With BEEF-vdW on rev-vdW-DF2 geometries, we obtain for an ordered monolayer of the phosphonic acid C8H19O3P (R-PO(OH)2 → RPO3H* + ½ H2, R = octyl) on bare Al(111) substrate (4.84 molecules per nm², 1 per cell) (remark: not checked against measurements) a work function of the bare surface of 4.32 eV. Calculations on an ordered monolayer of the carboxylic acid C5H10O2 (R-COOH → RCOO* + ½ H2, R = butyl) on bare Nb(110) substrate (5.21 molecules per nm², 2 per cell) with r2SCAN+rVV10 on rev-vdW-DF2 geometries (remark: not checked against measurements) yield a work function of the bare surface of 4.67 eV. Calculations on an ordered monolayer of the phosphonic acid C11H23O3P (R-PO(OH)2 → RPO3H* + ½ H2, R = undec-10-enyl) on bare Ir(111) substrate (3.93 molecules per nm², 1 per cell) with rev-vdW-DF2 (remark: not checked against measurements) yield a work function of the bare surface of 5.78 eV. Calculations on an ordered monolayer of the carboxylic acid C8H8O2 (R-COOH → RCOO* + ½ H2, R = benzyl) on bare Mo(110) substrate (4.09 molecules per nm², 2 per cell) with rev-vdW-DF2 (remark: not checked against measurements) yield a work function of the bare surface of 4.84 eV. With optB88-vdW on rev-vdW-DF2 geometries, we obtain for an ordered monolayer of the amine C18H39N (R-NH2 → RNH2*, R = octadecyl) on uncoated ZrN(100) substrate (4.77 molecules per nm², 1 per cell) (remark: not checked against measurements; noisy by about 0.05 eV) a work function of the bare surface of 2.71 eV.